TiGeSiO<sub>6</sub> (P2), uniaxially strained by -3% along [010]; rigid-ion Morse (force field); volume 16.5 Å³ per atom